DFT results

r²SCAN-L gives Al-site Pb in Al$_3$CuNb$_2$ (space group R$\bar{3}$m) (on 1 of 12 sublattice sites) (remark: doubtful: it includes the strain energy of another functional's geometry) an energy of substitution of 2.94 eV.

r²SCAN gives a (10$\bar{1}$0)-oriented La$_6$RhSn$_2$ surface (space group P$\bar{6}$2m) (22.0 Å slab) a ⟨d$_{NN}$⟩ of 3.147 Å, a z$_{max}$ − z$_{min}$ of the slab's atomic positions of 21.02 Å and a minimum nearest-neighbour distance of 2.855 Å.

MACE-MPA-0+D3(BJ) (machine-learned potential) predicts that AlCuSeTe (space group Cc) has a G$_{Hill}$ of 24.21 GPa, a Hill-averaged Young's modulus of 64.40 GPa, a Poisson's ratio from the Hill-averaged bulk and shear moduli of 0.330, a v$_L$ (polycrystal) of 4.316 km s⁻¹, a polycrystalline shear wave velocity of 2.175 km s⁻¹ and a θ$_D$ from the mean sound velocity of 251.4 K.

r²SCAN+rVV10+SOC gives Pb-site In (next to 3 S and 3 Te) in Pb$_7$S$_2$Te$_5$ (space group P$\bar{1}$) (on 1 of 14 sublattice sites) an energy of substitution of 0.18 eV.

PBEsol gives PbSnSSe (space group R-3m) a compression modulus of 57 GPa.

HISS gives Ni-site Al in B$_2$NiTi$_2$ (space group P4/mbm) (on 1 of 8 sublattice sites) a DOS near E$_F$ (about ±0.4 eV) of 0.273 states/eV per atom.

HSE06 predicts that V substituting for Ti (5-fold site) in Ti3SiO8 (space group Cm) (1 in 9) has a lattice parameter a of 11.90 Å, a b of 3.647 Å, a cell length c of 6.361 Å, an avg. dopant–NN distance (5 neighbors) of 1.868 Å and a ΔV$_{atom}$/V$_{atom}$ of -0.352 %.

r²SCAN gives MgSe$_4$TeZn$_4$ (space group Cm) a lattice parameter a of 13.65 Å, a b of 4.113 Å and a cell length c of 10.07 Å.

mBEEF gives Bi-site Zn in Ba$_2$BiNbO$_6$ (space group C2/m) (on 1 of 4 sublattice sites) (remark: doubtful: it includes the strain energy of another functional's geometry) an energy of substitution of 0.13 eV.

optB88-vdW predicts that 6R-CaSi2 (space group R-3m) has a DOS near E$_F$ (about ±0.4 eV) of 0.176 states/eV per atom.

r²SCAN+SOC gives the (110) surface of ZrPtZn2 (space group F-43m) (8.9 Å film) a calculated band gap E$_g$ of 0.00 eV.

PET-MAD-S 1.6 (machine-learned potential) predicts that As$_3$Na$_2$Pb$_4$Rb$_2$Sb (space group Cm) has a mean atomic volume of 33.0 Å³ per atom.

LDA predicts that LiLuTe2 (space group P-3m1) has a calculated band gap E$_g$ of 0.86 eV.

PBEsol gives Ag$_8$CdGa$_6$InSr$_4$ (space group I$\bar{4}$2m) a DOS near E$_F$ (about ±0.4 eV) of 0.516 states/eV per atom and an energy relative to the composition-weighted average of Sr$_2$InAg$_4$Ga$_3$ and Sr$_2$CdAg$_4$Ga$_3$ in their P$\bar{4}$m2 forms of 1.721 meV atom⁻¹.

r²SCAN predicts that a (110)-oriented Pd$_2$Pt$_3$ surface (space group I4/mmm) (7.8 Å slab) has a DOS near E$_F$ (about ±0.2 eV) of 1.626 states/eV per atom.

PBEsol gives Cu substituting for Pd in MgPdNiIn (space group F-43m) (12.5% Cu) a DOS near E$_F$ (about ±0.4 eV) of 0.487 states/eV per atom.

HSE06 gives a (101)-oriented AsNb$_4$Ni surface (space group P4/mcc) (5.8 Å slab) a work function Φ of 3.96 eV.

PBEsol+DMFT predicts that the (11-20) surface of Mn2AsSb (space group P-6m2) (5.6 Å film) has a maximum long-time d-shell magnetic moment in the paramagnetic phase of 3.740 μB and a largest instantaneous d-shell magnetic moment of 3.854 μB.

LDA gives a (010)-oriented PdSrTe$_3$Zr surface (space group P2$_1$/m) (4.1 Å slab) an IP of 4.99 eV.

PBEsol predicts that RbNbI5Cl (space group P1) has a maximum phonon frequency at Γ (simulation cell) of 314.1 cm⁻¹ and an energy relative to the composition-weighted average of RbNbCl$_6$ and RbNbI$_6$ in their R$\bar{3}$ forms of 9.927 meV atom⁻¹.

r²SCAN gives Ga substituting for Co in CoNi3Al4 (space group C2/m) (1 in 4) (remark: doubtful) an energy of substitution of 1.79 eV.

r²SCAN predicts that a (010)-oriented LaO$_6$ScY$_2$ surface (space group Cm) (5.6 Å slab) has an IP of 4.25 eV.

PET-OMat-S (machine-learned potential) predicts that MnNi$_2$O$_9$Sr$_3$ (space group P$\bar{3}$m1) has a mean atomic volume of 11.9 Å³ per atom.

HSE06 predicts that the (10-10) surface of GdLa2O3 (space group P-3m1) (6.1 Å film) has a DOS near E$_F$ (about ±0.2 eV) of 0.286 states/eV per atom and an electron spin polarization in an energy window around E$_F$ of -22.04 %.